{"formula": "polar orthorhombic (Pca21) HfO2 with Nd on 6.25% of the cation sites and compensating vacancies on 1.56% of the O sites", "case": "on a (001) polar-phase template at 0% epitaxial strain, in its own energetically favored orientation, one Hf30Nd2O63 quasirandom configuration", "xc": "r2SCAN+rVV10", "average Bader charge per Nd atom [e]": 2.20, "average Bader charge per Hf atom [e]": 2.73, "average Bader charge per O atom [e]": -1.37}